Simulation summary

PET-OMat-S (machine-learned potential) gives FeSe (P4/nmm) (remark: doubtful: it includes the strain energy of another functional's geometry) an energy of formation of -0.27 eV/atom. Experiment gives FeSe (P4/nmm) a formation enthalpy of -75.3 kJ/mol (298 K).
PBEsol predicts that In6P2AsSb3 (Pmm2, #25) has an energy of formation of -0.10 eV/atom.
PBE gives LaY3Pt4Bi4 (Cm, #8) (remark: doubtful: it includes the strain energy of another functional's geometry) an energy of formation of -0.98 eV/atom.
PBE+D3(BJ) predicts that Ti2Re2S7Se (P3m1, #156) has an energy of formation of -0.81 eV/atom.
PBE+U predicts that Sr2FeBiO6 (I4/mmm) has an energy of formation of -2.23 eV/atom.
PBE gives NaAgTe (P4/nmm) an energy of formation of -0.55 eV/atom.
PBE+D3(BJ) gives BiPSeTe2 (R3m, #160) an energy of formation of -0.06 eV/atom.
LDA gives ZrNbC2 (R-3m, #166) (remark: doubtful: it includes the strain energy of another functional's geometry) an energy of formation of -0.80 eV/atom.
MACE-MPA-0 (machine-learned potential) predicts that NbTiN2 (P4/mmm, #123) has an energy of formation of -1.35 eV/atom.
PET-OMat-S (machine-learned potential) gives Cu3Au-type HfIr3 an energy of formation of -0.81 eV/atom.
PBEsol predicts that Zn3As2O8 (C2/c, #15) (remark: doubtful: it includes the strain energy of another functional's geometry) has an energy of formation of -1.39 eV/atom.
PBE+U predicts that MgFeAs2O7 (C2) has an energy of formation of -2.00 eV/atom.
PBEsol predicts that Co6CuAl (P4/mmm) has an energy of formation of -0.01 eV/atom.
PBEsol predicts that Cd2Sn4S3Se3 (P2/m, #10) has an energy of formation of -0.45 eV/atom.
rev-vdW-DF2 gives ZrSn2S2Se4 (P3m1, #156) an energy of formation of -0.73 eV/atom.
r2SCAN gives KLaSn2O6 (Pmm2, #25) an energy of formation of -2.37 eV/atom.